Simulation summary

Rb5Ag42 in P4/mmm / r²SCAN+rVV10 / mean atomic volume: 22.6 A^3/atom
tetragonal Mn3FeCo4As2 in I4/mmm, No. 139 / DFT (r2SCAN) / mean atomic volume: 13.2 A^3/atom
Ag2MnSiO4 in Pmn21 / r²SCAN+rVV10 / mean atomic volume: 13.1 A^3/atom
monoclinic SrGeSi5N8 in Cm, No. 8 / hybrid DFT (HSE06) / mean atomic volume: 12.0 A^3/atom
triclinic TlCu16Al15Te16S16 in P1, No. 1 / B3LYP / mean atomic volume: 24.1 A^3/atom
tetragonal KU2N2Te2 in I4/mmm, No. 139 / DFT (r2SCAN) / mean atomic volume: 23.7 A^3/atom
orthorhombic strontium tungstate in Cmc2_1, No. 36 / DFT (r2SCAN) / mean atomic volume: 13.5 A^3/atom
WSiO5 in Pna21 / DFT (r2SCAN) / mean atomic volume: 14.3 A^3/atom
orthorhombic V4TcRu in Cmmm, No. 65 / DFT (r2SCAN) / mean atomic volume: 13.3 A^3/atom
cubic silicon dicarbodiimide in Pn-3m, No. 224 / hybrid DFT (HSE06) / mean atomic volume: 20.9 A^3/atom
Zr3Ru4Al12 in Cmcm / DFT (r2SCAN) / mean atomic volume: 15.8 A^3/atom
hexagonal GeNb4Se8 in P6_3mc, No. 186 / r²SCAN+rVV10 / mean atomic volume: 23.5 A^3/atom